Computed values

At the MS2 level, a (100) slab of CeRh2P2 [#129] (6.2-Å-thick slab) (remark: doubtful: it includes the strain energy of another functional's geometry) shows a surface energy per unit area of 1.41 J/m2. At the PBEsol level, CoNiCu [#156] shows an a-axis length of 2.463 angstrom, a lattice parameter c of 6.101 angstrom, a theoretical density of 9.389 g/cm^3, an average nearest-neighbour interatomic distance of 2.434 angstrom and a shortest nearest-neighbor distance of 2.420 angstrom. According to PBEsol, neutral V_Cr in a sheet of CrSiTe3 (supercell of 30 atoms) (remark: doubtful: the moment doesn't fit the electron count, so bands are partly filled on this k-mesh) has a total spin moment m_s of the cell of 13 μB and a largest on-site spin moment of 2.783 μB. According to HSE06@PBE, a (11-20) slab of SrGeMoO6 [#149] (10.3-Å-thick slab) has a VBM depth below vacuum of 8.42 eV. According to PBE, a (110) slab of CaB6 [#221] (8.8-Å-thick slab) has a WF of 5.08 eV. As measured, CaB6 (Pm-3m) has a work function of 2.86 eV (thermionic emission). At the HSE06@PBE level, neutral In_Ga (site 1 of 3) in InGa3SeS3 [#156] (supercell of 32 atoms) shows a calculated largest gap near E_F of 1.863 eV and a calculated E_gap (HOMO-LUMO) of 1.863 eV. According to PBEsol, Cd_Cu in Ca2CuGe [#38] (25% Cd-doped) has a density of states N(E) averaged over approximately E_F ± 0.4 eV of 0.639 states/eV per atom. At the HSE06 level, Ti_Pt (next to 6 Se) in PtSSe [#156] (substituted fraction x = 1/8) shows a calculated largest gap near E_F of 0.612 eV and a calculated E_gap (HOMO-LUMO) of 0.612 eV. According to PBEsol, a (100) slab of HfO2 [#29] (5.2-Å-thick slab) has a surface energy per unit area of 1.38 J/m2. According to PBE, neutral Cu_i in antifluorite K2O (supercell size: 48 atoms, chemical potential limit: K-rich) (remark: doubtful: it includes the strain energy of another functional's geometry) has a defect formation enthalpy ΔH_f of 3.39 eV. According to PBE, Zr2Nb3SiCN3 [#8] has a density of states N(E) averaged over approximately E_F ± 0.4 eV of 0.367 states/eV per atom. According to PBE, a (110) slab of CuNi [#123] (3.5-Å-thick slab) has a WF of 4.89 eV. According to HSEsol, ordered Al0.25Ga0.75P [#215] has a calculated E_g of 2.21 eV. According to PBEsol, W2Pt4NiSi5 [#6] has a density of states N(E) averaged over approximately E_F ± 0.4 eV of 0.441 states/eV per atom. According to PBE0@PBE, Ge2SnSiO8 [P1] has a calculated E_g of 5.52 eV. At the SevenNet-l3i5 (machine-learned potential) level, Cu_Zn in ordered Mg0.5Zn0.5O [#8] (-1.5% equibiaxial strain in (10-10) ∥ cubic {211}, replacing 1 in every 9) shows a ΔE_sub of 2.54 eV.